Q: What does TASK on r²SCAN geometries give for crystalline InGaZnO₄ (R3m) containing 4.9×10²⁰ cm⁻³ of substitutional Ge on 4% of the Ga positions (crystal with Ga and Zn in separate layers, periodic array of neutral dopants, at the undoped r2SCAN lattice, no spin-orbit coupling) (remark: not checked against measurements)?
A: The Fermi velocity relative to that of the undoped band, corrected for supercell zone folding is 1.01, the band-unfolding weight on the Fermi surface is 98 %, the Ge band character at E_F is 2.1 % and the projection of the pristine host band onto the atom the dopant replaces, at the Fermi surface is 0.8 %.

Q: What does TASK on r²SCAN geometries give for ZnO (P63mc) with Hf on 6.25% of the Zn sites (2.6×10²¹ cm⁻³) (periodic array of neutral dopants, at the undoped r2SCAN lattice, site symmetry 3m, no spin-orbit coupling) (remark: not checked against measurements; another form is close in energy, and other methods may prefer it)?
A: The Fermi velocity relative to that of the undoped band, corrected for supercell zone folding is 0.91, the band-unfolding weight on the Fermi surface is 73 %, the Hf band character at E_F is 4.0 % and the projection of the pristine host band onto the atom the dopant replaces, at the Fermi surface is 2.6 %.

Task: estimate the TASK on r²SCAN geometries result for ZnSe (F-43m) with P on 1.56% of the Se sites (3.4×10²⁰ cm⁻³) (periodic array of neutral dopants, at the undoped r2SCAN lattice, no spin-orbit coupling) (remark: not checked against measurements).
Answer: Fermi velocity relative to that of the undoped band, corrected for supercell zone folding 0.84, band-unfolding weight on the Fermi surface 71 %, P band character at E_F 10 % and projection of the pristine host band onto the atom the dopant replaces, at the Fermi surface 1.2 %

Task: estimate the r²SCAN on r²SCAN+rVV10 geometries result for tungsten-doped 2H-MoS₂ (P63/mmc) at a doping level of 7.7×10²⁰ atoms/cm³ (4.17% Mo-site substitution) (bulk layered crystal, periodic array of neutral dopants, at the undoped r2SCAN+rVV10 lattice, no spin-orbit coupling) (remark: not checked against measurements).
Answer: doped-to-undoped conduction band velocity ratio at the filling level for one electron per dopant, corrected for supercell band folding 1.01, spectral weight retained by the unfolded CB at the energy that one electron per dopant would fill it to 99 %, W character of the CB (at E_F for 1 e⁻ per dopant) 2.0 % and host CB weight on the substitution site before doping (at E_F for one electron per dopant) 2.9 %

Task: estimate the LAK on r²SCAN geometries result for AlAs (F-43m) with S on 3.12% of the As sites (6.8×10²⁰ cm⁻³) (periodic array of neutral dopants, at the undoped r2SCAN lattice, no spin-orbit coupling) (remark: not checked against measurements).
Answer: Fermi velocity relative to that of the undoped band, corrected for supercell zone folding 0.98, band-unfolding weight on the Fermi surface 92 %, S band character at E_F 3.9 % and projection of the pristine host band onto the atom the dopant replaces, at the Fermi surface 1.3 %

Task: estimate the r²SCAN on r²SCAN+rVV10 geometries result for phosphorus-doped 2H-WSe₂ (P63/mmc) at a doping level of 3.2×10²⁰ atoms/cm³ (1% Se-site substitution) (bulk layered crystal, periodic array of neutral dopants, at the undoped r2SCAN+rVV10 lattice, no spin-orbit coupling) (remark: not checked against measurements; the mass is rough, as the band is strongly mixed).
Answer: Fermi velocity relative to that of the undoped band, corrected for supercell zone folding 0.89

Task: estimate the HSE06 on r²SCAN geometries result for Zn2SnO4 (P4122) with Ce on 12.5% of the Zn sites (3.1×10²¹ cm⁻³) (periodic array of neutral dopants, site beside 4 O, at the undoped r2SCAN lattice, no spin-orbit coupling) (remark: not checked against measurements).
Answer: Fermi velocity relative to that of the undoped band, corrected for supercell zone folding 1.06, band-unfolding weight on the Fermi surface 87 %, Ce band character at E_F 2.5 % and projection of the pristine host band onto the atom the dopant replaces, at the Fermi surface 3.3 %

Q: What does LAK on r²SCAN geometries give for N-doped ZnTe (F-43m, 6.25% of Te sites substituted, 1.1×10²¹ cm⁻³) (periodic array of neutral dopants, at the undoped r2SCAN+rVV10 lattice, no spin-orbit coupling) (remark: not checked against measurements)?
A: The Fermi velocity relative to that of the undoped band, corrected for supercell zone folding is 0.93, the band-unfolding weight on the Fermi surface is 83 %, the N band character at E_F is 1.5 % and the projection of the pristine host band onto the atom the dopant replaces, at the Fermi surface is 5.1 %.

Task: estimate the TASK on r²SCAN geometries result for Zn2SnO4 (P4122) with Sb on 12.5% of the Sn sites (1.5×10²¹ cm⁻³) (periodic array of neutral dopants, at the undoped r2SCAN lattice, no spin-orbit coupling) (remark: not checked against measurements).
Answer: Fermi velocity relative to that of the undoped band, corrected for supercell zone folding 1.01, band-unfolding weight on the Fermi surface 88 %, Sb band character at E_F 13 % and projection of the pristine host band onto the atom the dopant replaces, at the Fermi surface 3.1 %

Task: estimate the DFT-r2SCAN result for heavily boron-doped AlN (P63mc, 2.78% of the aluminum replaced, 1.3×10²¹ dopant atoms/cm³) (periodic array of neutral dopants, at the undoped r2SCAN lattice, no spin-orbit coupling) (remark: not checked against measurements).
Answer: doped-to-undoped conduction band velocity ratio at the filling level for one electron per dopant, corrected for supercell band folding 0.90, spectral weight retained by the unfolded CB at the energy that one electron per dopant would fill it to 82 %, B character of the CB (at E_F for 1 e⁻ per dopant) 5.2 % and host CB weight on the substitution site before doping (at E_F for one electron per dopant) 1.8 %

Q: What does DFT-r2SCAN give for cubic ZnS (F-43m) containing 8.0×10²⁰ cm⁻³ substitutional Br on S sites (3.12% site fraction) (periodic array of neutral dopants, at the undoped r2SCAN lattice, no spin-orbit coupling) (remark: not checked against measurements)?
A: The Fermi velocity relative to that of the undoped band, corrected for supercell zone folding is 0.99, the band-unfolding weight on the Fermi surface is 97 %, the Br band character at E_F is 1.6 % and the projection of the pristine host band onto the atom the dopant replaces, at the Fermi surface is 1.7 %.

Task: estimate the DFT-r2SCAN result for cubic BN (F-43m) with Sn on 6.25% of the B sites (5.3×10²¹ cm⁻³) (periodic array of neutral dopants, at the undoped r2SCAN lattice, no spin-orbit coupling) (remark: not checked against measurements).
Answer: Fermi velocity relative to that of the undoped band, corrected for supercell zone folding 0.82, band-unfolding weight on the Fermi surface 71 %, Sn band character at E_F 18 % and projection of the pristine host band onto the atom the dopant replaces, at the Fermi surface 4.1 %

Q: What does TASK on r²SCAN geometries give for BP (F-43m) with Si replacing 1.56% of the P atoms (6.7×10²⁰ cm⁻³) (periodic array of neutral dopants, at the undoped r2SCAN lattice, no spin-orbit coupling) (remark: not checked against measurements)?
A: The Fermi velocity relative to that of the undoped band, corrected for supercell zone folding is 0.96, the band-unfolding weight on the Fermi surface is 91 %, the Si band character at E_F is 2.9 % and the projection of the pristine host band onto the atom the dopant replaces, at the Fermi surface is 0.9 %.

Q: What does HSE06 on r²SCAN geometries give for Si-doped AlAs (F-43m, 6.25% of As sites substituted, 1.4×10²¹ cm⁻³) (periodic array of neutral dopants, at the undoped r2SCAN lattice, no spin-orbit coupling) (remark: not checked against measurements; the mass is rough, as the band is strongly mixed)?
A: The Fermi velocity relative to that of the undoped band, corrected for supercell zone folding is 1.04.

Task: estimate the TASK on r²SCAN geometries result for GaSb (F-43m) with Al replacing 3.12% of the Ga atoms (5.5×10²⁰ cm⁻³) (periodic array of neutral dopants, at the undoped r2SCAN+rVV10 lattice, no spin-orbit coupling) (remark: not checked against measurements).
Answer: doped-to-undoped conduction band velocity ratio at the filling level for one electron per dopant, corrected for supercell band folding 0.99, spectral weight retained by the unfolded CB at the energy that one electron per dopant would fill it to 99 %, Al character of the CB (at E_F for 1 e⁻ per dopant) 0.5 % and host CB weight on the substitution site before doping (at E_F for one electron per dopant) 1.5 %

Task: estimate the DFT-r2SCAN result for Cu-doped ZnSe (F-43m, 6.25% of Zn sites substituted, 1.4×10²¹ cm⁻³) (periodic array of neutral dopants, at the undoped r2SCAN lattice, no spin-orbit coupling) (remark: not checked against measurements; the band is ill-defined at some k-points; the mass is rough, as the band is strongly mixed).
Answer: Fermi velocity relative to that of the undoped band, corrected for supercell zone folding 0.86